Compound & Symmetry & Case & Method & Remark & Result \\
\hline
wurtzite AlN & - & sulfur replacing nitrogen, charge 0, spin 1/2, about Cs symmetry, nucleus: N with 4 Al at 1.85 to 1.90 Å, 3.29 Å from the atom with the most spin & r²SCAN on HSE06 geometries & in a test radical the isotropic part was over 25% off the all-electron value & isotropic hyperfine parameter A$_{iso}$ of ¹⁴N 33.5 MHz; dipolar hyperfine coupling T of ¹⁴N (A∥ = A$_{iso}$ + 2T) 2.11 MHz \\
wurtzite GaN & P63mc & Ca on Ga's site next to Mg on Ga's site, charge 0, spin 1, about C1 symmetry, nucleus: N with 3 Ga at 1.95 to 1.99 Å and 1 Ca at 2.27 Å, 3.85 Å from the atom with the most spin & PBEsol on HSE06 geometries & - & isotropic hyperfine parameter A$_{iso}$ of ¹⁴N 5.62 MHz; dipolar hyperfine coupling T of ¹⁴N (A∥ = A$_{iso}$ + 2T) 8.38 MHz; C$_{Q}$(¹⁴N) 0.41 MHz; net unpaired spin inside the atomic Voronoi polyhedron 0.362 electrons \\